First-principles data

HSE06 predicts that tetragonal Ni2RhZr3 (P4/mmm, No. 123) has a theoretical VBM–CBM gap of 0.00 eV. r2SCAN predicts that orthorhombic La2O4SeTeY2 (Amm2, No. 38) (-1% biaxial strain parallel to (001)) has a softest optical mode frequency at q = 0 (negative if unstable) of 65.14 cm^-1, an average electronic part of the relative permittivity of 5.924 and a static refractive index n(0) averaged over directions of 2.434. rVV10 gives trigonal Mo3Se2Te6Ti (P3m1, No. 156) (+2% uniaxial deformation along [1-100]) a softest optical mode frequency at q = 0 (negative if unstable) of 12.90 cm^-1. optB86b-vdW gives LiMgAuSe2 (Pccm) a formation energy per atom of -0.87 eV atom⁻¹. DD-r²SCANH predicts that monoclinic Cd2MgTe4Zn (Cm, No. 8) (ε_biax = +3% in the (010) plane, all other strains zero) has a theoretical VBM–CBM gap of 1.99 eV. rVV10 predicts that hexagonal At2Pb (P6_3mc, No. 186) has a formation energy per atom of -0.69 eV atom⁻¹. r²SCAN+D3(BJ) predicts that trigonal Ga7InS2Se6 (P3m1, No. 156) (under an applied pressure of 1 GPa) (remark: without LO-TO splitting) has an ω_max(Γ) of 334 cm^-1. rVV10 gives rhombohedral AsCaClMg (R-3m, No. 166) a directional harmonic mean hole mass ⟨1/m_h*⟩⁻¹ of 0.479 mₑ, a Hill-averaged shear modulus G_H of 21.09 GPa, an E_VRH of 52.97 GPa, a C11 of 81.70 GPa and a C12 of 32.59 GPa.